Simulation summary

At the r2SCAN meta-GGA level, the scandium aluminum silicide ScAlSi (P6̄2m) shows a mean atomic volume of 17.1 Å3/atom. At the r2SCAN meta-GGA level, NaTl2InF6 (Fm-3m) shows a mean atomic volume of 16.2 Å3/atom. According to r2SCAN meta-GGA, TaW₂Mo₃ intermetallic (P4/mmm) has a mean atomic volume of 16.1 Å3/atom. According to r2SCAN meta-GGA, V₁₃Mn₃ intermetallic (Amm2) has a mean atomic volume of 12.9 Å3/atom. At the r2SCAN meta-GGA level, CuSbAsO₆ (C2/c) shows a mean atomic volume of 10.8 Å3/atom. According to r²SCAN+rVV10, the barium strontium manganese selenide BaSrMnSe₃ (Pnma) has a mean atomic volume of 28.4 Å3/atom. According to r²SCAN+U+rVV10, the rubidium nickel rhodium chloride RbNiRhCl₆ (P312) has a mean atomic volume of 26.6 Å3/atom. According to r2SCAN meta-GGA, the hafnium titanium palladium arsenide Hf₂TiPd₄As₄ (Pm) has a mean atomic volume of 17.6 Å3/atom. At the r2SCAN meta-GGA level, the titanium nickel tin antimonide Ti₂Ni₂SnSb (I4̄2d) shows a mean atomic volume of 17.2 Å3/atom. According to r²SCAN+rVV10, ordered Rb₀.₅Na₀.₅YCl₄ (P2/m) has a mean atomic volume of 29.7 Å3/atom. At the r2SCAN meta-GGA level, Sc₁₁Ru₄ intermetallic (Fm3̄m) shows a mean atomic volume of 19.8 Å3/atom. At the r2SCAN meta-GGA level, PdZn₁₅ intermetallic (P6̄m2) shows a mean atomic volume of 14.0 Å3/atom.